- TaNb4C5 (Immm), (011) surface, ending in C over Ta: r2SCAN E_vac − E_F 4.6 eV
- MnSnSb2O8 (Cmmm), (001) surface, ending in half a plane of SbO2 over MnO2: r2SCAN E_vac − E_F 5.5 eV
- InPdMg2(100) surface (P4/mmm), outermost layer half a plane of Mg, subsurface PdIn: r2SCAN E_vac − E_F 3.5 eV
- ScTiN2 (P4/mmm), (001) surface, ending in ScN over TiN: r2SCAN E_vac − E_F 2.0 eV
- PtCo5S8(111) surface (F-43m), outermost layer half a plane of Co, subsurface Pt: r2SCAN E_vac − E_F 4.8 eV
- ThCoGa (P-62m), (0001) surface, ending in Co2Ga3 over Th3Co: r2SCAN E_vac − E_F 4.4 eV
- EuAl2Ge (Pnma), (100) surface, ending in EuAl over Ge: r2SCAN E_vac − E_F 3.3 eV
- Zr2CO (R-3m), (10-14) surface, ending in Zr2CO over Zr2CO: r2SCAN E_vac − E_F 2.1 eV
- W10O29 (P2/m), (001) surface, ending in WO over O: r2SCAN E_vac − E_F 4.6 eV
- CrV5Si2(110) surface (P-4m2), outermost layer 2 Si, subsurface 2 V: r2SCAN E_vac − E_F 4.8 eV
- Nb4Sr3O12(100) surface (Im-3), outermost layer Sr3O4, subsurface 2 O: r2SCAN E_vac − E_F 1.8 eV
- Ga4YLi(10-10) surface (P-6m2), outermost layer Y (out of LiY), subsurface 2 Ga: r2SCAN E_vac − E_F 3.1 eV
- In3Se2(010) surface (Fdd2), outermost layer In, subsurface Se: r2SCAN+rVV10 E_vac − E_F 4.7 eV
- Ir4SrB4(100) surface (P42/n), outermost layer Sr, subsurface Ir: r2SCAN E_vac − E_F 2.2 eV
- SnAu4Sb3(110) surface (Pm-3m), outermost layer half a plane of Au2Sb2, subsurface Au2SnSb: r2SCAN E_vac − E_F 4.6 eV
- InY3N(100) surface (Pm-3m), outermost layer Y2N, subsurface YIn: r2SCAN E_vac − E_F 3.1 eV